PbTaCSn (space group P3m1) was studied in DFT-PBEsol, where its density equals 10.37 g cm⁻³, its mean nearest-neighbor separation equals 2.434 Å, its lattice constant a equals 3.331 Å, its c equals 17.29 Å and its average distance from the Pb site to its first coordination shell equals 3.109 Å.

sodium selenide (Na$_2$Se) (space group P6$_3$/mmc, No. 194) was studied in DFT-PBE, where its density equals 2.947 g cm⁻³, its mean nearest-neighbor separation equals 2.974 Å, its lattice constant a equals 4.875 Å, its c equals 6.844 Å and its average nearest-neighbor distance at the 3-coordinate Se site equals 2.814 Å. As measured, Na2Se (Fm-3m) has a density of 2.62 g/cm³ (298 K).

PtGa (space group P213) was studied in DFT (r2SCAN), where its density equals 14.75 g cm⁻³, its mean nearest-neighbor separation equals 2.602 Å, its lattice constant a equals 4.922 Å and its average nearest-neighbor distance at the 7-coordinate Ga site equals 2.635 Å. In the lab, it shows a = 4.91 Å (FeSi type, X-ray diffraction).

Within PBE+D3(BJ), Sn$_3$S$_2$Se$_4$ (space group C2/m, No. 12) (C2/m order with 33% unlike pairs) is found to have a density of 5.515 g cm⁻³, a mean nearest-neighbor separation of 2.658 Å, a lattice constant a of 19.63 Å, a unit cell dimension b of 3.788 Å, a c of 5.960 Å and a conventional unit-cell parameter β of 90.39 °.

Pb$_3$SnTi$_2$O$_9$ (space group P4mm, No. 99) was studied in DFT-PBEsol, where its density equals 8.418 g cm⁻³, its mean nearest-neighbor separation equals 2.049 Å, its lattice constant a equals 3.943 Å, its c equals 12.44 Å and its average nearest-neighbor distance at the 5-coordinate Sn site equals 2.017 Å.

ordered Ta$_{0.5}$Nb$_{0.5}$P (space group P3m1, No. 156) was studied in DFT-PBEsol, where its density equals 7.413 g cm⁻³, its mean nearest-neighbor separation equals 2.401 Å, its lattice constant a equals 3.353 Å, its c equals 7.726 Å and its average nearest-neighbor distance at the 4-coordinate P site equals 2.420 Å.

Within DFT-PBE, ordered Mg$_{0.2}$Cd$_{0.8}$S$_{0.6}$Se$_{0.4}$ (space group Cm, No. 8) is found to have a density of 5.637 g cm⁻³, a mean nearest-neighbor separation of 2.697 Å, a lattice constant a of 13.05 Å, a unit cell dimension b of 3.927 Å, a c of 9.635 Å and a conventional unit-cell parameter β of 119.7 °.

CSi$_4$ (space group Imma, No. 74) was studied in DFT-PBE, where its density equals 2.592 g cm⁻³, its mean nearest-neighbor separation equals 2.129 Å, its lattice constant a equals 3.539 Å, its unit cell dimension b equals 3.542 Å, its c equals 25.42 Å and its average nearest-neighbor distance at the 4-coordinate C site equals 2.027 Å.

Cu3In5Al (space group P3m1) was studied in DFT-PBEsol, where its density equals 7.494 g cm⁻³, its mean nearest-neighbor separation equals 2.629 Å and its average nearest-neighbor distance at the 8-coordinate Cu site equals 2.668 Å.

Within DFT-PBE, Pb4S3Te (space group Cc) (P1 order with 42% unlike pairs) is found to have a density of 7.537 g cm⁻³, a mean nearest-neighbor separation of 3.021 Å, a lattice constant a of 15.04 Å, a unit cell dimension b of 8.679 Å, a c of 7.537 Å and a conventional unit-cell parameter β of 109.4 °.

Cs2LiAlI6 (space group P4/mmm) was studied in DFT-PBEsol, where its density equals 4.608 g cm⁻³, its mean nearest-neighbor separation equals 2.994 Å, its lattice constant a equals 5.746 Å, its c equals 11.58 Å and its average nearest-neighbor distance at the 6-coordinate Al site equals 2.785 Å.

Within DFT-PBEsol, PdFe (space group R-3m) is found to have a density of 10.19 g cm⁻³, a mean nearest-neighbor separation of 2.642 Å, a lattice constant a of 2.668 Å, a c of 12.88 Å and an average nearest-neighbor distance at the 12-coordinate Pd site of 2.655 Å.

HfGe$_3$O$_8$ (space group Cmmm, No. 65) was studied in DFT (r2SCAN), where its density equals 7.168 g cm⁻³, its mean nearest-neighbor separation equals 1.911 Å, its lattice constant a equals 6.328 Å, its unit cell dimension b equals 6.452 Å, its c equals 5.950 Å and its average nearest-neighbor distance at the 6-coordinate Ge site equals 1.912 Å.

ordered Cd$_{0.5}$Mg$_{0.5}$Se (space group P3m1, No. 156) was studied in DFT-PBEsol, where its density equals 4.495 g cm⁻³, its mean nearest-neighbor separation equals 2.593 Å, its lattice constant a equals 4.266 Å, its c equals 6.908 Å and its average nearest-neighbor distance at the 4-coordinate Mg site equals 2.580 Å.

Pt3CuAl4 (space group R3) was studied in DFT-PBEsol, where its density equals 11.08 g cm⁻³, its mean nearest-neighbor separation equals 2.554 Å, its lattice constant a equals 6.843 Å, its c equals 8.390 Å and its average nearest-neighbor distance at the 7-coordinate Cu site equals 2.594 Å.

Within DFT-PBE, HfSe2 (space group Fm-3m) is found to have a density of 7.909 g cm⁻³, a mean nearest-neighbor separation of 2.841 Å, a lattice constant a of 6.562 Å and an average nearest-neighbor distance at the 4-coordinate Se site of 2.841 Å. Experimentally, HfSe2 (P-3m1) has a density of 7.46 g/cm³.